Simulation summary

orthorhombic FeP₄ (iron tetraphosphide) (C222₁) | DFT-PBEsol (remark: without LO-TO splitting) | highest phonon wavenumber at q = 0 (without LO–TO splitting) 522 cm-1
Ti4TaW3Al2 (P4mm) | DFT-PBEsol | bulk modulus B 167 GPa